DFT results

CaNi2Ga2 in I4/mmm; r2SCAN meta-GGA (remark: the magnetic order is undecided); net spin moment: 0.00 Bohr magnetons per atom
Sc<sub>5</sub>SeS<sub>5</sub> in C2/m; r2SCAN+rVV10; net spin moment: 0.00 Bohr magnetons per atom
Ca<sub>5</sub>Bi<sub>2</sub>Mg<sub>2</sub>TeI<sub>6</sub> in P3m1; HSE06 hybrid DFT; net spin moment: 0.00 Bohr magnetons per atom
La4Bi2O in I4/mmm; r2SCAN+rVV10; net spin moment: 0.43 Bohr magnetons per atom
Y2Ge3 in Fmmm; r2SCAN meta-GGA; net spin moment: 0.00 Bohr magnetons per atom
ThTe4 in P4/nbm; r2SCAN+rVV10; net spin moment: 0.00 Bohr magnetons per atom
barium hafnium telluride (BaHfTe<sub>3</sub>) in Cmcm; r2SCAN meta-GGA; net spin moment: 0.00 Bohr magnetons per atom
silver aluminum oxide (Ag<sub>5</sub>Al<sub>2</sub>O<sub>4</sub>) in P-3m1; r2SCAN meta-GGA; net spin moment: 0.00 Bohr magnetons per atom
ErRh3Si2 in #12; r2SCAN meta-GGA (remark: 4f moments left out); net spin moment: 0.00 Bohr magnetons per atom
lanthanum tin antimonide (La<sub>4</sub>SnSb<sub>2</sub>) in I-42d; r2SCAN meta-GGA (remark: the magnetic order is undecided); net spin moment: 0.22 Bohr magnetons per atom
magnesium zinc nitride (Mg<sub>3</sub>ZnN) in Pm-3m; r2SCAN+rVV10; net spin moment: 0.00 Bohr magnetons per atom
barium platinum telluride (Ba<sub>3</sub>PtTe<sub>2</sub>) in Fddd; r2SCAN meta-GGA; net spin moment: 0.00 Bohr magnetons per atom